Computed values

At the GGA-PBEsol level, GaAl3As4 (gallium aluminum arsenide) (space group #215) ((001) in-plane biaxial strain of +1.5%) shows a strain energy of 3.318 meV/atom and a half-trace of the in-plane stress tensor (compression negative) of 1.548 GPa.
According to MACE-MPA-0 (machine-learned potential), SrAuSb (strontium gold antimonide) (space group #187) (+0.8% [11-20] uniaxial strain) has a strain energy of 0.454 meV/atom and an applied uniaxial stress (σ > 0 for tension) of 0.630 GPa.
According to GFN1-xTB (tight binding), GeSi5 (space group I-4m2) (-1% uniaxial strain along [110]) has a strain energy of 0.600 meV/atom and an applied uniaxial stress (σ > 0 for tension) of -0.853 GPa.
According to r2SCAN+D4, 3C-SiC (space group F-43m) (+1.5% shear strain between [110] and [001]) has a strain energy of 1.903 meV/atom and a shear stress of 3.959 GPa.